Formula, System, Method, Remark, Result
reaction TiCl4* + SiI3* → TiCl3* + SiClI3* on Si-terminated C49-TiSi2(021) (axes a < c < b), -, optB88-vdW//rev-vdW-DF2, "the same calculation in rev-vdW-DF2 missed its lab check; the surface itself rearranges; an adsorbate has partly split; close to its periodic image, so may depend on the cell's size; DFT didn't follow the whole path", ΔE‡ from the separately adsorbed reactants 0.39 eV
reaction of SiH2Cl2 with CH3CH2OH to form SiHCl2OCH2CH3 and H2 in the gas phase, -, r2SCAN-D4//ωB97X-D3(BJ), the same calculation in ωB97M-V missed its lab check on activation energies, "Δ‡H at 298 K (singlet PES, referenced to separated reactants) 89.8 kJ/mol"
Pca21 Hf0.5Zr0.5O2 with Se replacing 1.56% of the anions, "cell and ions relaxed to zero stress, single Hf16Zr16O63Se SQS cell", PBEsol, -, "⟨ε^S⟩, static relative permittivity 24.9; long-axis (a) static dielectric constant, strain-clamped 22.4; low-frequency dielectric constant along [010], clamped cell 27.2; ε_cc(0) at fixed strain, c being the polar axis 25.1"
cleavage of the FeCl2(CO)–CO bond in gas-phase FeCl2(CO)2, -, CCSD(T)//ωB97X-D3(BJ), not checked against measurements, D_0 0.57 eV